{"compound": "zirconium vanadium platinum nitride (Zr2VPtN)", "space_group": "P4/mmm", "method": "DFT-r2SCAN", "elastic constant (C11) [GPa]": 377, "elastic constant (C12) [GPa]": 105, "elastic constant (C13) [GPa]": 96.3, "elastic constant (C33) [GPa]": 381, "elastic constant (C44) [GPa]": 75.4, "elastic constant (C66) [GPa]": 105}